Simulation summary

wolframite-type MgMoO4 in P2/c
functional: DFT-PBEsol
formation enthalpy: -2.4 eV atom⁻¹
measured: MgMoO4 (C2/m): formation enthalpy = -1400.8 kJ/mol, or -2.4197 eV/atom (298 K)